Within r2SCAN, monoclinic Li<sub>3</sub>InB<sub>2</sub>O<sub>6</sub> (#14) is found to have a mean Bader effective charge Q<sub>B</sub> of Li of 0.90 e, a mean Bader effective charge Q<sub>B</sub> of In of 1.98 e, a mean Bader effective charge Q<sub>B</sub> of B of 2.41 e and a mean Bader effective charge Q<sub>B</sub> of O of -1.58 e.

trigonal ScY<sub>2</sub>S<sub>3</sub> (#164) was studied in r2SCAN, where its mean Bader effective charge Q<sub>B</sub> of Y equals 1.73 e, its mean Bader effective charge Q<sub>B</sub> of Sc equals 1.62 e and its mean Bader effective charge Q<sub>B</sub> of S equals -1.69 e.

tetragonal AlNb<sub>2</sub>Zr (#123) was studied in r2SCAN, where its mean Bader effective charge Q<sub>B</sub> of Zr equals 0.97 e, its mean Bader effective charge Q<sub>B</sub> of Nb equals -0.16 e and its mean Bader effective charge Q<sub>B</sub> of Al equals -0.65 e.

Within r2SCAN, V4Mo (R-3m) is found to have a mean Bader effective charge Q<sub>B</sub> of V of 0.29 e and a mean Bader effective charge Q<sub>B</sub> of Mo of -1.15 e.

Within r2SCAN, orthorhombic BeZn<sub>2</sub>O<sub>3</sub> (#44) is found to have a mean Bader effective charge Q<sub>B</sub> of Zn of 1.27 e, a mean Bader effective charge Q<sub>B</sub> of Be of 1.76 e and a mean Bader effective charge Q<sub>B</sub> of O of -1.43 e.

Within r2SCAN, orthorhombic SnInLiO<sub>4</sub> (#74) is found to have a mean Bader effective charge Q<sub>B</sub> of Li of 0.92 e, a mean Bader effective charge Q<sub>B</sub> of In of 1.92 e, a mean Bader effective charge Q<sub>B</sub> of Sn of 2.49 e and a mean Bader effective charge Q<sub>B</sub> of O of -1.33 e.

LaYAl2 (Amm2) was studied in r2SCAN, where its mean Bader effective charge Q<sub>B</sub> of La equals 1.20 e, its mean Bader effective charge Q<sub>B</sub> of Y equals 1.50 e and its mean Bader effective charge Q<sub>B</sub> of Al equals -1.35 e.

Within r²SCAN+rVV10, monoclinic RhBa<sub>4</sub>I<sub>5</sub> (#12) is found to have a mean Bader effective charge Q<sub>B</sub> of Ba of 1.35 e, a mean Bader effective charge Q<sub>B</sub> of Rh of -1.64 e and a mean Bader effective charge Q<sub>B</sub> of I of -0.75 e.

triclinic C<sub>12</sub>H<sub>9</sub>N<sub>5</sub>PtS<sub>2</sub> (#2) was studied in r²SCAN+rVV10, where its mean Bader effective charge Q<sub>B</sub> of Pt equals 0.55 e, its mean Bader effective charge Q<sub>B</sub> of C equals 0.35 e, its mean Bader effective charge Q<sub>B</sub> of N equals -1.31 e, its mean Bader effective charge Q<sub>B</sub> of H equals 0.14 e and its mean Bader effective charge Q<sub>B</sub> of S equals 0.23 e.

orpiment (arsenic trisulfide) was studied in r²SCAN+rVV10, where its mean Bader effective charge Q<sub>B</sub> of As equals 0.86 e and its mean Bader effective charge Q<sub>B</sub> of S equals -0.58 e.

Within r2SCAN, rock-salt magnesium sulfide is found to have a mean Bader effective charge Q<sub>B</sub> of Mg of 1.71 e and a mean Bader effective charge Q<sub>B</sub> of S of -1.71 e.

rhombohedral Cu<sub>2</sub>Co<sub>15</sub>Y<sub>2</sub> (#166) was studied in r2SCAN, where its mean Bader effective charge Q<sub>B</sub> of Y equals 1.72 e, its mean Bader effective charge Q<sub>B</sub> of Co equals -0.21 e and its mean Bader effective charge Q<sub>B</sub> of Cu equals -0.14 e.

Within r2SCAN, orthorhombic GaIn<sub>5</sub>Pd<sub>6</sub> (#65) is found to have a mean Bader effective charge Q<sub>B</sub> of Pd of -0.60 e, a mean Bader effective charge Q<sub>B</sub> of In of 0.61 e and a mean Bader effective charge Q<sub>B</sub> of Ga of 0.54 e.

Within r²SCAN+rVV10, CaPb2I6 (R-3m) is found to have a mean Bader effective charge Q<sub>B</sub> of Ca of 1.53 e, a mean Bader effective charge Q<sub>B</sub> of Pb of 0.99 e and a mean Bader effective charge Q<sub>B</sub> of I of -0.58 e.

Sr2MnPt3Sn4 (P-4m2) was studied in r2SCAN, where its mean Bader effective charge Q<sub>B</sub> of Sr equals 1.43 e, its mean Bader effective charge Q<sub>B</sub> of Mn equals 0.48 e, its mean Bader effective charge Q<sub>B</sub> of Pt equals -1.39 e and its mean Bader effective charge Q<sub>B</sub> of Sn equals 0.21 e.

Within r²SCAN+rVV10, C26H28CdN4O8 (P-1) is found to have a mean Bader effective charge Q<sub>B</sub> of N of -1.33 e, a mean Bader effective charge Q<sub>B</sub> of H of 0.17 e, a mean Bader effective charge Q<sub>B</sub> of Cd of 1.38 e, a mean Bader effective charge Q<sub>B</sub> of C of 0.35 e and a mean Bader effective charge Q<sub>B</sub> of O of -1.24 e.